Simulation summary

amorphous SiO2 surface bearing 4.1 OH groups per nm², reaction [C6H4N3]* + Mo(CO)6 → [C6H4N3]Mo(CO)5* + CO at a full inhibitor layer of benzotriazole (bound by benzotriazole + OH* → C6H4N3* + H2O; 2.1 per nm²), less one molecule per cell,, 1.45 nm² supercell, gas pressure 10 Pa; transition-state theory on rev-vdW-DF2//r2SCAN+rVV10 (remark: not checked against measurements; from a constrained structure, not a true saddle; one patch of a glass that a learned potential made; the reference layer relaxed to a lower form; the slab has a lower form; with estimated vibrations); log₁₀ of the net reaction rate per surface site (s⁻¹) at 150 °C, side reactions ignored -12.0; log₁₀ of the net reaction rate per surface site (s⁻¹) at 250 °C, side reactions ignored -9.7; log₁₀ of the net reaction rate per surface site (s⁻¹) at 350 °C, side reactions ignored -8.0
NH2/NH-terminated amorphous Si3N4 (4.3 NH2/nm², 4.3 NH/nm²), reaction N-H* + MoF6 → N-MoF5* + HF at a full inhibitor layer of acetic acid (bound by AcOH + NH2* → C2H3O2* + NH3; 4.3 per nm²), 1.16 nm² supercell, gas pressure 10 Pa; transition-state theory on optB88-vdW//r2SCAN+rVV10 (remark: not checked against measurements; its edge-sharing tetrahedra may be unusually reactive; one patch of a glass that a learned potential made; the slab has a lower form; with estimated vibrations); log₁₀ of the net reaction rate per surface site (s⁻¹) at 250 °C, side reactions ignored -5.5; log₁₀ of the net reaction rate per surface site (s⁻¹) at 400 °C, side reactions ignored -4.3; log₁₀ of the net reaction rate per surface site (s⁻¹) at 550 °C, side reactions ignored -3.5